Calculated properties

Compound & Space group & Case & Method & Remark & Formation energy per kink [meV] & Mean thermal kink spacing x$_0$ (independent-kink estimate, 25 °C) [nm] & Mean thermal kink spacing x$_0$ (independent-kink estimate, 200 °C) [nm] & Mean thermal kink spacing x$_0$ (independent-kink estimate, 400 °C) [nm] \\
\hline
Ir & Fm$\bar{3}$m & kink in the B step (close-packed, with a triangular microfacet) on the (111) surface, from the unreconstructed (9 11 5) vicinal surface, kink spacing 6.8 Å, terrace width 7.8 Å & PBEsol & the same calculation in r2SCAN+rVV10 missed its lab check; not converged with the slab's thickness or the k-mesh & 363 & 190000 & 1000 & 71 \\
Cu & Fm$\bar{3}$m & kink in the step along [011] on the (100) surface, from the unreconstructed (11 $\bar{2}$ 1) vicinal surface, kink spacing 7.6 Å, terrace width 9.3 Å & PBEsol & the same calculation in r2SCAN+rVV10 missed its lab check; not converged with the slab's thickness or the k-mesh & 136 & 26 & 3.8 & 1.6 \\